According to rev-vdW-DF2, h-BN (space group P63/mmc) (-1.5% biaxial strain in the (0001) plane) has a strain normal to the (0001) plane of -0.253 %.
According to PW91, fcc Sn (+2.4% uniaxial strain along [111], other dimensions held) has a density of states within about 0.2 eV of the Fermi level of 0.539 states/eV per atom and a mean Fermi velocity of 14.66 10⁵ m/s.
According to DFT-PBE, Hf3ZrO8 (space group Amm2) has a formation energy of -3.40 eV per atom.
At the DFT-PBEsol level, AgPrH2 (space group P-3m1) (at 1.5 GPa) shows a volume of 17.7 Å³ per atom.
At the rigid-ion Morse (force field) level, Si2GeO6 (space group C222) (+0.8% biaxial strain in the (001) plane) shows an energy relative to the unstrained cell of 0.774 meV/atom and a mean in-plane stress, positive in tension of 1.037 GPa.
According to DFT-PBE, rhombohedral NaLiSbNbS<sub>6</sub> (space group R3) (+3% uniaxial strain along [0001]) has an energy relative to the unstrained cell of 1.530 meV/atom and a uniaxial stress, positive in tension of 0.703 GPa.
According to DFT-PBEsol, rhombohedral Zr<sub>2</sub>Ti<sub>2</sub>CN<sub>3</sub> (space group R-3m) has a volume of 10.7 Å³ per atom.
According to DFT-PBE, rhombohedral Ni<sub>4</sub>FeRu<sub>3</sub> (space group R-3m) (at 2.5 GPa) has a volume of 12.1 Å³ per atom.